Relaxed structures from a DFT study of N on Te's site at the Te core of the 30° Shockley partial in CdTe (F-43m)

They can include metastable forms and reference structures, such as a clean host or a free molecule. Learned potentials proposed many of the starting structures, and made any amorphous part.

The defect in the dipole's cell (Cd288NTe287, charge +1), relaxed in r2SCAN:
576
Lattice="24.8616 -22.7179 1.0841 23.4425 22.7179 -1.3517 0 0 18.5481" pbc="T T T"
Cd 33.163 11.912 -0.67
Cd 17.086 11.766 -0.557
Te 17.134 14.628 -0.551
Te 27.886 7.09 -0.457
Cd 22.485 8.004 -0.453
Cd 30.541 8.069 -0.529
Te 22.477 10.845 -0.488
Te 30.516 10.895 -0.549
Cd 25.154 11.805 -0.486
Te 25.174 14.641 -0.455
Cd 19.829 15.565 -0.47
Cd 27.847 15.626 -0.497
Cd 27.957 4.26 -0.365
Te 19.907 18.416 -0.382
Te 27.9 18.45 -0.411
Cd 22.609 19.385 -0.362
Cd 25.518 0.467 -0.167
Cd 33.476 0.515 -0.149
Cd 31.096 -3.35 0.094
Te 36.628 -4.199 0.196
Te 17.771 -8.052 0.338
Cd 36.604 -7.085 0.315
Cd 15.022 -3.253 0.321
Cd 12.392 -7.085 0.609
Cd 39.342 -3.378 0.608
Te 9.702 -7.986 0.708
Te 12.387 -4.283 0.698
Cd 7.13 -3.25 0.851
Te 39.607 -0.5 0.924
Te 47.674 -0.491 0.852
Te 7.264 -0.426 0.871
Cd 45.015 0.46 0.921
Cd 4.616 0.456 1.084
Te 4.885 3.303 1.34
Cd 7.601 4.232 1.251
Cd 39.962 4.372 1.329
Te 7.657 7.089 1.436
Te 39.932 7.176 1.414
Cd 10.357 7.991 1.529
Cd 37.239 0.761 1.567
Te 13.094 3.194 1.58
Te 37.255 3.518 1.642
Cd 34.528 8.144 1.629
Te 34.513 10.958 1.641
Cd 13.068 11.8 1.628
Cd 15.746 4.191 1.734
Te 15.758 7.049 1.717
Te 31.894 7.118 1.788
Cd 18.44 7.988 1.807
Te 18.446 10.841 1.768
Te 26.503 10.865 1.832
Cd 21.13 11.784 1.827
Cd 29.171 11.836 1.776
Te 29.18 14.664 1.813
Cd 13.524 0.333 1.884
Te 21.262 3.3 1.916
Cd 31.931 4.297 1.869
Te 23.857 7.079 1.87
Cd 26.527 8.032 1.859
Te 21.164 14.63 1.852
Cd 23.849 15.588 1.867
Cd 26.607 19.396 1.919
Te 29.302 3.292 1.964
Cd 23.931 4.243 1.956
Te 23.917 18.429 1.959
Te 18.864 -0.498 2.139
Cd 21.503 0.473 2.116
Te 26.859 -0.495 2.171
Te 34.865 -0.497 2.183
Cd 29.512 0.465 2.16
Cd 24.435 -18.46 2.439
Te 24.373 -4.263 2.363
Te 32.495 -4.263 2.428
Cd 19.006 -3.32 2.413
Cd 27.046 -3.33 2.358
Te 21.744 -19.425 2.518
Te 24.487 -15.62 2.529
Cd 27.182 -14.689 2.49
Te 27.187 -11.838 2.518
Cd 29.866 -10.888 2.542
Te 21.781 -8.034 2.534
Te 29.853 -8.037 2.486
Cd 24.458 -7.102 2.474
Cd 32.541 -7.127 2.542
Cd 35.187 -3.366 2.478
Cd 19.18 -14.621 2.63
Te 35.248 -11.861 2.613
Cd 21.827 -10.867 2.566
Te 37.953 -8.044 2.648
Te 16.375 -4.309 2.588
Te 19.145 -11.799 2.676
Cd 16.419 -7.125 2.66
Cd 13.765 -10.877 2.845
Cd 40.652 -7.148 2.847
Te 13.751 -8.062 2.894
Te 40.714 -4.281 2.926
Cd 43.434 -3.362 3.019
Cd 11.094 -3.296 3.03
Cd 8.402 -7.066 3.062
Te 8.419 -4.24 3.166
Te 43.633 -0.512 3.226
Cd 41.016 0.511 3.245
Cd 8.567 0.583 3.171
Te 11.168 -0.476 3.291
Te 3.341 -0.483 3.443
Cd 0.68 0.469 3.475
Te 41.2 3.317 3.63
Te 8.933 3.367 3.641
Cd 38.589 8.111 3.746
Cd 11.681 4.212 3.804
Te 11.699 7.066 3.878
Te 35.894 7.225 3.941
Cd 35.855 4.427 3.973
Cd 14.391 7.979 4.022
Te 14.41 10.846 3.964
Cd 33.169 11.874 3.982
Te 17.216 3.313 4.092
Te 19.819 7.083 4.141
Cd 30.535 8.06 4.111
Te 30.513 10.886 4.092
Cd 17.096 11.777 4.081
Te 17.132 14.635 4.087
Cd 27.866 15.615 4.144
Te 33.284 3.324 4.194
Cd 19.896 4.245 4.219
Te 27.878 7.083 4.181
Cd 22.5 8.019 4.185
Te 22.484 10.858 4.15
Cd 25.163 11.813 4.153
Te 25.186 14.651 4.184
Cd 19.827 15.564 4.171
Te 27.924 18.453 4.24
Te 25.286 3.291 4.293
Cd 27.944 4.252 4.274
Te 19.895 18.414 4.257
Cd 22.593 19.375 4.281
Te 14.955 -0.545 4.351
Cd 17.531 0.516 4.417
Te 22.84 -0.49 4.462
Te 30.867 -0.507 4.496
Cd 25.5 0.462 4.476
Cd 33.482 0.517 4.494
Cd 28.433 -18.457 4.732
Te 20.348 -4.265 4.749
Te 28.42 -4.268 4.687
Cd 23.015 -3.323 4.678
Cd 31.1 -3.347 4.732
Te 25.736 -19.411 4.764
Cd 20.449 -18.442 4.842
Te 28.502 -15.613 4.825
Cd 31.2 -14.69 4.844
Cd 25.845 -10.892 4.835
Te 25.811 -8.047 4.794
Cd 28.49 -7.115 4.801
Te 36.629 -4.203 4.833
Te 20.48 -15.611 4.937
Cd 23.167 -14.662 4.852
Te 23.16 -11.824 4.881
Te 31.222 -11.833 4.859
Cd 33.917 -10.919 4.935
Te 33.921 -8.048 4.868
Cd 20.426 -7.1 4.853
Cd 15.042 -3.312 4.893
Cd 17.797 -10.858 5.003
Te 17.753 -8.033 4.998
Cd 36.603 -7.09 4.951
Te 15.117 -11.792 5.159
Cd 12.415 -7.147 5.229
Cd 39.344 -3.379 5.246
Te 12.425 -4.329 5.303
Te 9.723 -8.022 5.381
Cd 7.153 -3.293 5.521
Te 47.626 -0.5 5.515
Te 39.619 -0.501 5.562
Cd 12.613 0.406 5.597
Cd 44.974 0.464 5.566
Te 7.425 -0.438 5.668
Cd 4.719 0.469 5.753
Te 4.907 3.312 5.974
Cd 7.607 4.255 5.98
Cd 39.964 4.371 5.966
Te 39.933 7.175 6.049
Te 13.017 3.209 6.141
Te 7.67 7.098 6.098
Cd 37.25 0.758 6.203
Cd 10.384 7.964 6.226
Te 37.257 3.515 6.275
Cd 15.718 4.129 6.336
Cd 34.528 8.14 6.274
Te 34.516 10.954 6.3
Cd 13.066 11.802 6.273
Te 15.734 7.001 6.358
Te 31.891 7.116 6.428
Cd 18.413 7.969 6.444
Te 18.436 10.824 6.407
Cd 29.176 11.845 6.416
Cd 31.927 4.294 6.505
Te 23.853 7.071 6.509
Cd 26.524 8.031 6.498
Te 26.507 10.866 6.469
Cd 21.121 11.772 6.467
Te 21.16 14.621 6.489
Te 29.198 14.677 6.457
Cd 23.845 15.58 6.507
Te 21.239 3.287 6.57
Te 29.298 3.289 6.6
Cd 23.916 4.234 6.601
Te 23.913 18.422 6.593
Cd 26.598 19.391 6.571
Te 18.829 -0.532 6.753
Te 26.846 -0.496 6.812
Te 34.875 -0.498 6.821
Cd 21.495 0.457 6.766
Cd 29.501 0.463 6.799
Te 24.378 -4.269 6.998
Cd 27.05 -3.33 6.995
Cd 24.419 -18.454 7.085
Cd 27.17 -14.67 7.144
Te 29.858 -8.049 7.122
Cd 24.46 -7.11 7.112
Te 32.498 -4.266 7.064
Cd 18.983 -3.378 7.074
Cd 35.19 -3.369 7.115
Te 21.731 -19.423 7.156
Te 24.482 -15.616 7.169
Te 27.185 -11.826 7.159
Cd 21.829 -10.872 7.204
Cd 29.875 -10.904 7.176
Te 21.782 -8.039 7.17
Cd 32.543 -7.129 7.174
Cd 19.182 -14.626 7.265
Te 35.253 -11.881 7.267
Te 19.147 -11.803 7.309
Te 37.951 -8.044 7.288
Cd 16.399 -7.079 7.316
Te 16.308 -4.25 7.273
Cd 13.765 -10.868 7.491
Cd 40.651 -7.148 7.489
Te 13.74 -8.049 7.56
Te 40.713 -4.281 7.565
Cd 8.425 -7.046 7.722
Cd 11.223 -3.412 7.69
Cd 43.433 -3.362 7.665
Te 8.491 -4.207 7.829
Te 43.634 -0.514 7.885
Cd 41.017 0.51 7.892
Te 3.339 -0.486 8.048
Te 11.771 -0.6 8.085
Cd 0.677 0.47 8.105
Cd 8.229 0.638 8.148
Te 8.972 3.322 8.336
Te 41.199 3.317 8.269
Cd 38.589 8.108 8.381
Cd 11.769 4.052 8.539
Te 11.71 6.947 8.549
Cd 35.856 4.418 8.607
Te 35.897 7.215 8.578
Te 14.404 10.825 8.601
Cd 33.148 11.875 8.631
Cd 14.374 7.958 8.666
Cd 30.528 8.054 8.749
Te 30.497 10.88 8.736
Cd 17.09 11.769 8.72
Te 17.133 14.628 8.725
Te 17.111 3.313 8.77
Te 33.282 3.32 8.829
Te 19.796 7.062 8.777
Te 27.871 7.08 8.821
Cd 22.485 7.998 8.822
Te 22.475 10.84 8.787
Cd 25.154 11.799 8.79
Te 25.178 14.636 8.82
Cd 19.829 15.564 8.81
Cd 27.853 15.612 8.784
Te 25.282 3.287 8.929
Cd 19.838 4.227 8.861
Cd 27.941 4.249 8.91
Te 19.907 18.415 8.895
Te 27.909 18.44 8.876
Cd 22.608 19.382 8.926
Cd 17.753 0.623 9.038
Te 14.381 -0.63 9.095
Te 22.814 -0.491 9.115
Te 30.866 -0.512 9.129
Cd 25.481 0.459 9.117
Cd 33.48 0.514 9.126
Te 28.421 -4.272 9.322
Cd 23.029 -3.322 9.309
Te 25.737 -19.412 9.395
Cd 28.433 -18.461 9.384
Te 25.813 -8.051 9.433
Cd 28.493 -7.119 9.432
Te 20.363 -4.275 9.383
Cd 31.102 -3.353 9.369
Cd 20.449 -18.443 9.488
Te 28.499 -15.618 9.461
Cd 23.167 -14.664 9.497
Cd 31.195 -14.697 9.509
Te 23.161 -11.826 9.52
Te 31.22 -11.84 9.501
Cd 25.846 -10.895 9.484
Te 33.918 -8.043 9.505
Cd 20.431 -7.114 9.494
Te 36.627 -4.206 9.471
Te 20.48 -15.613 9.576
Cd 17.797 -10.862 9.632
Cd 33.91 -10.909 9.57
Te 17.755 -8.035 9.621
Cd 36.603 -7.093 9.592
Cd 14.879 -3.426 9.618
Te 15.119 -11.795 9.798
Cd 12.372 -7.199 9.91
Cd 39.34 -3.383 9.884
Te 9.674 -8.023 10.064
Te 12.29 -4.389 10.095
Cd 7.153 -3.322 10.185
Te 39.607 -0.504 10.198
Te 47.672 -0.495 10.174
Cd 45.013 0.458 10.213
Cd 4.637 0.43 10.411
Te 7.312 -0.493 10.504
Te 4.896 3.282 10.601
Cd 39.961 4.371 10.603
Cd 7.607 4.184 10.719
Te 7.667 7.048 10.736
Te 39.931 7.174 10.686
Cd 37.24 0.758 10.839
Cd 10.363 7.967 10.843
Te 37.255 3.514 10.914
Cd 34.529 8.13 10.908
Te 34.52 10.943 10.93
Cd 13.066 11.789 10.913
Te 13.085 3.204 10.952
Te 15.753 7.047 11.005
Te 18.446 10.84 11.045
Cd 15.74 4.198 11.131
Cd 31.928 4.291 11.141
Te 23.842 7.064 11.148
Te 31.891 7.112 11.063
Cd 18.438 7.989 11.098
Cd 26.514 8.026 11.138
Te 26.497 10.861 11.11
Cd 21.132 11.783 11.105
Cd 29.162 11.844 11.062
Te 21.171 14.629 11.126
Te 29.169 14.672 11.105
Cd 23.858 15.591 11.148
Te 21.223 3.282 11.193
Te 29.298 3.287 11.234
Cd 23.904 4.225 11.233
Te 23.938 18.429 11.23
Cd 26.625 19.42 11.233
Te 18.71 -0.503 11.431
Te 26.849 -0.5 11.438
Cd 21.407 0.447 11.4
Cd 29.503 0.461 11.43
Te 34.868 -0.501 11.457
Cd 13.428 0.406 11.548
Te 24.377 -4.267 11.636
Cd 27.05 -3.334 11.63
Cd 24.436 -18.463 11.733
Cd 24.461 -7.106 11.747
Te 32.497 -4.269 11.702
Cd 18.978 -3.356 11.674
Te 21.744 -19.426 11.795
Te 24.486 -15.623 11.809
Cd 27.181 -14.695 11.801
Te 27.187 -11.844 11.8
Cd 21.828 -10.873 11.843
Cd 29.868 -10.897 11.811
Te 21.785 -8.04 11.81
Te 29.855 -8.045 11.758
Cd 32.542 -7.132 11.815
Cd 35.188 -3.37 11.753
Cd 19.18 -14.625 11.901
Te 35.248 -11.883 11.892
Te 19.146 -11.803 11.94
Te 37.95 -8.055 11.924
Cd 16.402 -7.109 11.948
Te 16.326 -4.28 11.889
Cd 13.769 -10.882 12.138
Cd 40.649 -7.154 12.125
Te 13.748 -8.068 12.213
Te 40.712 -4.286 12.201
Cd 43.432 -3.366 12.298
Cd 8.37 -6.997 12.408
Cd 11.007 -3.263 12.434
Te 43.624 -0.517 12.508
Cd 41.01 0.509 12.521
Te 8.335 -4.176 12.585
Te 10.986 -0.466 12.709
Te 3.417 -0.474 12.788
Cd 0.754 0.458 12.777
Te 41.199 3.315 12.904
Te 8.892 3.21 13.043
Cd 38.591 8.103 13.022
Cd 8.271 0.343 13.225
Cd 11.608 4.148 13.216
Cd 35.856 4.417 13.247
Te 11.684 7.018 13.18
Te 35.898 7.214 13.217
Te 14.404 10.825 13.244
Cd 14.372 7.953 13.323
Cd 33.166 11.882 13.258
Te 17.205 3.301 13.432
Te 19.817 7.081 13.424
Cd 30.533 8.06 13.383
Te 22.492 10.865 13.426
Te 30.512 10.886 13.368
Cd 17.088 11.766 13.361
Cd 25.17 11.84 13.429
Te 17.131 14.626 13.362
Cd 19.827 15.56 13.444
Cd 27.885 15.715 13.424
Te 33.282 3.321 13.466
Cd 19.886 4.243 13.518
Cd 27.941 4.249 13.543
Te 27.877 7.081 13.454
Cd 22.498 8.024 13.464
Te 25.214 14.678 13.459
Te 19.902 18.409 13.529
Te 25.282 3.29 13.559
Cd 22.605 19.368 13.552
Te 22.806 -0.487 13.716
Cd 25.473 0.459 13.732
Te 30.865 -0.51 13.762
Cd 17.468 0.5 13.828
Cd 33.48 0.514 13.764
Cd 23.008 -3.319 13.94
Te 14.854 -0.509 13.85
Te 25.76 -19.417 14.039
Te 20.342 -4.258 14.002
Te 28.419 -4.27 13.959
Cd 31.099 -3.35 14.004
Cd 28.484 -18.525 14.062
Cd 20.449 -18.444 14.119
Te 28.513 -15.661 14.106
Cd 23.165 -14.664 14.131
Cd 31.192 -14.69 14.127
Te 31.218 -11.833 14.13
Cd 25.844 -10.892 14.114
Te 33.92 -8.051 14.141
Te 25.812 -8.048 14.068
Cd 20.427 -7.092 14.123
Cd 28.49 -7.116 14.068
Te 36.628 -4.206 14.108
Te 20.479 -15.613 14.209
Te 23.16 -11.827 14.157
Cd 33.914 -10.922 14.208
Cd 36.602 -7.092 14.225
Cd 14.985 -3.311 14.227
Cd 17.803 -10.868 14.269
Te 17.763 -8.045 14.254
Te 15.125 -11.802 14.442
Cd 12.399 -7.098 14.541
Cd 39.342 -3.381 14.52
Te 9.72 -8.019 14.671
Te 12.373 -4.293 14.671
Cd 7.126 -2.663 14.824
Te 39.612 -0.503 14.836
Te 47.629 -0.506 14.778
Cd 44.984 0.465 14.837
Te 4.574 -4.176 14.869
N 7.193 -0.481 14.926
Cd 5.171 0.302 15.04
Cd 12.399 0.281 15.158
Cd 39.964 4.366 15.24
Te 4.975 3.213 15.254
Te 39.935 7.169 15.325
Cd 7.629 4.298 15.351
Te 7.669 7.133 15.377
Cd 37.244 0.756 15.479
Te 13.01 3.142 15.477
Cd 10.384 7.98 15.518
Cd 34.53 8.135 15.545
Cd 13.069 11.807 15.549
Te 37.256 3.513 15.552
Te 15.729 6.978 15.642
Te 34.523 10.948 15.564
Cd 15.698 4.092 15.719
Te 31.894 7.115 15.698
Cd 18.4 7.958 15.732
Te 18.436 10.817 15.682
Te 26.505 10.871 15.742
Cd 21.118 11.773 15.74
Cd 29.17 11.85 15.687
Te 29.172 14.677 15.725
Te 21.266 3.299 15.842
Cd 31.928 4.294 15.777
Te 23.86 7.081 15.784
Cd 26.529 8.037 15.771
Te 21.164 14.621 15.761
Cd 23.849 15.589 15.774
Cd 26.609 19.426 15.809
Te 29.299 3.29 15.868
Cd 23.934 4.245 15.876
Te 23.925 18.427 15.865
Cd 21.497 0.47 16.05
Te 18.853 -0.487 16.098
Te 26.845 -0.494 16.061
Te 34.869 -0.499 16.094
Cd 29.5 0.463 16.062
Te 24.371 -4.263 16.264
Te 32.495 -4.264 16.338
Cd 18.982 -3.318 16.32
Cd 27.044 -3.328 16.264
Te 21.739 -19.422 16.429
Cd 24.433 -18.462 16.356
Te 24.485 -15.621 16.441
Cd 27.18 -14.685 16.414
Te 27.185 -11.837 16.431
Cd 29.866 -10.894 16.442
Te 21.782 -8.033 16.44
Te 29.853 -8.041 16.393
Cd 24.458 -7.102 16.381
Cd 32.54 -7.127 16.445
Cd 35.188 -3.369 16.388
Cd 19.184 -14.629 16.539
Te 35.254 -11.867 16.54
Cd 21.829 -10.866 16.477
Te 16.352 -4.288 16.521
Te 19.151 -11.808 16.578
Te 37.953 -8.04 16.561
Cd 16.414 -7.099 16.578
Cd 8.371 0.074 16.673
Cd 13.766 -10.86 16.766
Te 13.752 -8.048 16.835
Cd 40.654 -7.147 16.761
Te 40.716 -4.28 16.838
Cd 43.438 -3.363 16.933
Cd 8.362 -6.972 16.953
Te 8.348 -4.152 16.997
Cd 11.035 -3.212 16.983
Te 43.63 -0.515 17.149
Te 3.396 -0.462 17.236
Cd 41.014 0.51 17.163
Cd 0.735 0.465 17.334
Te 11.001 -0.463 17.41
Te 41.202 3.316 17.544
Te 8.892 3.104 17.572
Cd 38.59 8.104 17.654
Cd 11.579 4.008 17.77
Te 11.699 6.932 17.817
Cd 35.855 4.418 17.884
Te 35.897 7.215 17.853
Cd 14.356 7.947 17.934
Te 14.402 10.821 17.872
Te 17.184 3.228 18.038
Te 19.807 7.056 18.049
Te 33.281 3.322 18.103
Cd 19.84 4.209 18.133
Te 14.779 -0.578 18.152
Te 25.303 3.296 18.201
Te 22.864 -0.487 18.37
Te 30.861 -0.509 18.398
Cd 17.368 0.37 18.402
Cd 28.469 -18.514 18.613
Te 20.357 -4.261 18.642
Te 28.414 -4.267 18.595
Cd 23.018 -3.32 18.581
Te 25.75 -19.416 18.664
Te 28.505 -15.65 18.721
Cd 25.845 -10.89 18.75
Te 25.809 -8.045 18.704
Cd 28.488 -7.114 18.706
Cd 20.451 -18.442 18.758
Cd 23.167 -14.662 18.765
Cd 31.175 -14.659 18.767
Te 23.159 -11.823 18.793
Te 31.213 -11.808 18.771
Cd 33.908 -10.895 18.838
Te 33.918 -8.029 18.777
Cd 20.433 -7.09 18.762
Te 20.48 -15.61 18.852
Cd 17.805 -10.873 18.905
Te 15.124 -11.801 19.066
